Calculated properties

clean Pt(111) surface, reaction RuCp2 → C10H9Ru* + H* (by C-H scission; RuCp2 = bis(cyclopentadienyl)ruthenium), lateral cell area: 1.07 nm²
functional: optB88-vdW//r2SCAN+rVV10
remark: not checked against measurements; its electronic state is in doubt
reaction energy (from the separated reactants to the adsorbed products): -1.32 eV

hydroxylated monoclinic ZrO<sub>2</sub>(-111) with 4.5 bridging OH nm⁻², reaction O-H* + Ru(chd)(CO)3 → O-Ru(CO)3(chd·H)* (Ru(chd)(CO)3 = tricarbonyl(1,3-cyclohexadiene)ruthenium), lateral cell area: 1.33 nm²
functional: HSE06-D3(BJ)//r2SCAN+rVV10
remark: not checked against measurements
reaction energy (from the separated reactants to the adsorbed products): -0.39 eV

disordered RuO<sub>2</sub> layer on Ru(0001), with 3.8 OH per nm² (a model of ruthenium's native oxide), reaction O-H* + RuO4 → O* and (RuO4·H)*, lateral cell area: 1.57 nm²
functional: rev-vdW-DF2//r2SCAN+rVV10
remark: not checked against measurements; its electronic state is in doubt; one patch of a glass that a learned potential made; other bonds change too
reaction energy (from the separated reactants to the adsorbed products): -0.87 eV

RuAl(110) with 9.0 fluorine atoms per square nanometre on the terrace, etch step *AlF2 + *F → AlF3(g) (the Al is an adatom, and takes F from the terrace), lateral cell area of 1.00 nm²
functional: rev-vdW-DF2//r2SCAN+rVV10
remark: not checked against measurements; its electronic state is in doubt; other bonds change too; r2SCAN+rVV10's magnetism here may be an artefact
reaction energy (to the separated products): 0.84 eV
reaction energy (to the adsorbed products, before desorption): -0.64 eV
desorption energy of the gaseous product: 1.48 eV

the reaction CH2CHCHCH2* → CH2CHCCH2* + H* on Ir(111)
functional: r2SCAN+rVV10//rev-vdW-DF2
remark: not checked against measurements
reaction energy (each species adsorbed separately): -0.42 eV

bare Ru(10-10), reaction BuSH → C4H9S* + H* (by C-H scission; BuSH = butanethiol), 0.92 nm² cell
functional: r2SCAN+rVV10
remark: not checked against measurements; r2SCAN+rVV10's magnetism here may be an artefact
reaction energy (from the separated reactants to the adsorbed products): -2.49 eV

α-AlF<sub>3</sub>(01-12) at its sixfold-coordinated site, ligand transfer F* + BCl3 → Cl* + BFCl2, which hands Cl to a top Al atom (originally bonded to 6 F; already with 2 Cl in place of as many F), lateral cell area of 1.92 nm²
functional: HSE06-D3(BJ)//r2SCAN+rVV10
remark: not checked against measurements; a state may be metastable
reaction energy (from the separated reactants to the separated products, in the surface's lowest form found): 0.52 eV

the reaction Ta(CH3)* + H* → Ta* + CH4* on Al-terminated Al3Ta(110)
functional: rev-vdW-DF2
remark: this method puts whole depositions too far uphill
reaction energy (each species adsorbed separately): -0.05 eV

the reaction MoO2(acac)2* → MoO2(CH3C(O)CHC(CH2)O)(acac)* + H* on Mo(321), acac: acetylacetonate
functional: RPBE//rev-vdW-DF2
remark: this method puts whole depositions too far uphill
reaction energy (each species adsorbed separately): -0.97 eV

pristine (100) surface of TiN, reaction [C5HF6O2]* + MoO2Cl2 → Cl* + [C5HF6O2]MoO2Cl* at a full inhibitor layer of hexafluoroacetylacetone (enol) (bound by Hhfac → C5HO2F6* + ½ H2; 2.8 per nm²), lateral cell area: 1.78 nm²
functional: r2SCAN+rVV10
remark: not checked against measurements; its electronic state is in doubt; other bonds change too
reaction energy (from the separated reactants to the adsorbed products): 0.34 eV

a-Si<sub>3</sub>N<sub>4</sub> surface bearing 4.3 NH<sub>2</sub> groups and 4.3 NH groups per nm², reaction N-H* + MoOF4 → N-MoF4(OH)*, lateral cell area: 1.16 nm²
functional: HSE06-D3(BJ)//r2SCAN+rVV10
remark: not checked against measurements; its edge-sharing tetrahedra may be unusually reactive; one patch of a glass that a learned potential made; the slab has a lower form
reaction energy (from the separated reactants to the adsorbed products): -0.30 eV

the reaction SiC* → C* + Si* on Al/Ir-terminated IrAl(110)
functional: RPBE//rev-vdW-DF2
remark: not checked against measurements
reaction energy (each species adsorbed separately): -0.13 eV

the reaction Ta(NH2)F4* → Ta(NH2)F3* + F* on N-terminated ε-TaN(10-11)
functional: rev-vdW-DF2
remark: this method puts whole depositions too far uphill
reaction energy (each species adsorbed separately): -1.00 eV

the reaction AlHF2* → AlF2* + H* on W(110)
functional: rev-vdW-DF2
remark: this method puts whole depositions too far uphill
reaction energy (each species adsorbed separately): -0.06 eV

cyclo[CH<sub>2</sub>CH<sub>2</sub>CH<sub>2</sub>CHCH<sub>2</sub>CH<sub>2</sub>CHCH]* → cod* + H* on Cu(111), cod: 1,5-cyclooctadiene
functional: RPBE//rev-vdW-DF2
remark: not checked against measurements
reaction energy (each species adsorbed separately): -0.39 eV

Cl-covered α-cristobalite SiO<sub>2</sub>(101) (Cl coverage 4.9 nm⁻²), reaction Cl* + BuSH → SBu* + HCl (BuSH = butanethiol), lateral cell area: 1.63 nm²
functional: HSE06-D3(BJ)//r2SCAN+rVV10
remark: not checked against measurements
reaction energy (from the separated reactants to the adsorbed products): -0.18 eV
reaction energy (from the separated reactants to the separated products): 0.16 eV
desorption energy of the gaseous product: 0.34 eV

CCCC* → 2 C2* on Si-terminated TaSi<sub>2</sub>(10-12)
functional: RPBE//rev-vdW-DF2
remark: not checked against measurements
reaction energy (each species adsorbed separately): 0.87 eV

otherwise H-passivated 4H-SiC(000-1) surface with bilayer-high steps, reaction SiH3* + H* → SiH2* + H2(g) (elimination from an adsorbed fragment; the group's H leaves with the other site's H) at two neighbouring atoms of a step's edge (Si-SiH3 and Si-H), 2.62 nm² slab cell
functional: rev-vdW-DF2//r2SCAN+rVV10
remark: not checked against measurements
reaction energy (to the separated products): 1.36 eV
reaction energy (to the adsorbed products, before desorption): 1.29 eV
desorption energy of the gaseous product: 0.07 eV

H/Si(100)-(2×1) at one H per dimer atom, reaction SnCl4 → SnCl3* + Cl*, lateral cell area: 1.18 nm²
functional: HSE06-D3(BJ)//r2SCAN+rVV10
remark: not checked against measurements
reaction energy (from the separated reactants to the adsorbed products): -1.13 eV

fluorinated β-phase Ga<sub>2</sub>O<sub>3</sub>(010) with 11.6 F per square nanometre, ligand transfer F* + Al(CH3)3 → CH3* + AlF(CH3)2, which hands CH3 to a top Ga atom (originally bonded to 3 F and 2 O; already with 2 CH3 in place of as many F; already 2.8 Å from its original site), lateral cell area of 1.37 nm²
functional: r2SCAN+rVV10
remark: not checked against measurements; a surface atom is also pulled from its site; the surface is metastable, as it has a lower form
reaction energy (from the separated reactants to the adsorbed products, before desorption): -1.49 eV

elementary step CN_ads → C<sub>ads</sub> + N_ads at the Si-terminated Mo<sub>5</sub>Si<sub>3</sub>(110) surface
functional: optB88-vdW//rev-vdW-DF2
remark: not checked against measurements
reaction energy (each species adsorbed separately): 0.11 eV

reaction Hf(N(CH3)2)2(NH2)* → Hf(HN(CH3)2)(N(CH3)2)(NH)* on Hf/N-terminated HfN(100)
functional: RPBE//rev-vdW-DF2
remark: this method puts whole depositions too far uphill; the program warned about an electronic state
reaction energy (each species adsorbed separately): -0.06 eV

CH<sub>2</sub>CHCH(ads) → CHCHCH(ads) + H(ads) on Al-terminated θ-phase CuAl<sub>2</sub>(001)
functional: RPBE//rev-vdW-DF2
remark: not checked against measurements
reaction energy (each species adsorbed separately): 0.27 eV

amorphous HfO2 with 6.7 OH per nm², reaction O-[C4H12NSi]* + Hf(NEtMe)4 → O-Hf(NEtMe)3* + [C4H12NSi]NEtMe (Hf(NEtMe)4 = tetrakis(ethylmethylamido)hafnium) at a full inhibitor layer of bis(dimethylamino)dimethylsilane (bound by SiMe2(NMe2)2 + H* → SiC4H12N* + C2H7N; 1.7 per nm²), 1.19 nm² cell
functional: ωB97M-V//r2SCAN+rVV10
remark: not checked against measurements; one patch of a glass that a learned potential made; other bonds change too
reaction energy (from the separated reactants to the adsorbed products): -0.23 eV
reaction energy (from the separated reactants to the separated products): -0.58 eV

Nb(110) with 3.3 Br per nm² on its terrace, etch step *NbBr4 + *Br → NbBr5(g) (the Nb is an adatom, and takes Br from the terrace), 1.23 nm² cell
functional: rev-vdW-DF2//r2SCAN+rVV10
remark: not checked against measurements; its electronic state is in doubt
reaction energy (to the adsorbed product in its lowest form found): 0.70 eV
desorption energy of the gaseous product (from its lowest adsorbed form found): 6.25 eV

amorphous Al2O3 with 7.2 OH per nm², reaction C10H23OSi* + H* → C10H24OSi at a full inhibitor layer of (dimethylamino)dimethyl(octyl)silane (bound by SiMe2(nOct)(NMe2) + H* → SiC10H23* + C2H7N; 2.7 per nm²), 1.11 nm² cell
functional: rev-vdW-DF2//r2SCAN+rVV10
remark: r2SCAN+rVV10 missed its lab check on layers' densities and losses; one patch of a glass that a learned potential made; the slab has a lower form
reaction energy (to the adsorbed products): 0.19 eV
reaction energy (to the separated products): 1.68 eV
desorption energy of the gaseous product: 1.50 eV

amorphous Si<sub>44</sub>O<sub>66</sub> cell representing SiOₓ at x = 1.5, reaction Si-Si + NH3 → Si-NH2 + H-Si of one molecule with one Si-Si bond, representative site, bond length 2.29 Å, first shell of attacked Si: 2 O + 2 Si, first shell of leaving Si: 1 O + 3 Si at 101°, 104°, 110° to the bond
functional: r2SCAN+rVV10
remark: this method missed its lab check on reaction energies; the glass is a bond-switching model
reaction energy (from the free gas and the empty glass, negative if favourable): 0.60 eV

glassy HfAl<sub>2</sub>O<sub>5</sub>, reaction Al-O + HF → Al-F + H-O of one molecule with one Al-O bond, one scissile bond of 1.8 Å selected for a low-lying transition state, with 4 O around the target Al and 3 Al around the leaving O, whose other bonds are at 120° and 131° to it
functional: PBE0-D3(BJ) on r2SCAN+rVV10 geometries
remark: the same calculation in r2SCAN+rVV10 missed its lab check on reaction energies; a learned potential made the glass; other bonds change too; the search is unsure in glasses with a metal; the molecule falls apart with no barrier; includes a lasting rearrangement of the glass
reaction energy (from the free gas and the empty glass, negative if favourable): -1.28 eV

reaction SiH2SiH2* → 2 SiH2* on Si-terminated hexagonal MoSi2(10-11)
functional: RPBE//rev-vdW-DF2
remark: not checked against measurements
reaction energy (each species adsorbed separately): -0.35 eV

reaction Mo(N(CH3)2)N* → Mo(N(CH3)2)* + N* on Mo/N-terminated β-Mo2N(001)
functional: r2SCAN+rVV10//rev-vdW-DF2
remark: this method puts whole depositions too far uphill
reaction energy (each species adsorbed separately): 0.63 eV

Ge(111) with a monolayer of H (one on each outermost Ge atom), etch step (*Ge)GeF3 + HF(g) → *GeH + GeF4(g) (HF breaking the last Ge-Ge back bond; once the site has reacted with 2 HF), periodic slab with a lateral area of 1.25 nm²
functional: rev-vdW-DF2//r2SCAN+rVV10
remark: not checked against measurements; may include the relief of strain in an etched pit; other bonds change too; the product probably lies well above its usual form
reaction energy (from the separated reactants to the separated products): 1.22 eV

the reaction CH3CHC* → CH2CHC* + H* on Ru/Si-terminated CsCl-type RuSi(110)
functional: optB88-vdW//rev-vdW-DF2
remark: not checked against measurements
reaction energy (each species adsorbed separately): 0.46 eV